Simulation summary

[r2SCAN+rVV10] monoclinic TaNi5 (C2/m): density = 11.55 g/cm³, energy above competing phases = 30 meV/atom, cohesive energy = 5.68 eV/atom, states at Fermi level = 0.68 per eV per atom
[DD-RSH-CAM with spin-orbit coupling] triclinic Rb2Ga2B2P4O16(OH)2 (P-1): computed excess of the least direct gap over the band gap by DD-RSH-CAM = 0.00 eV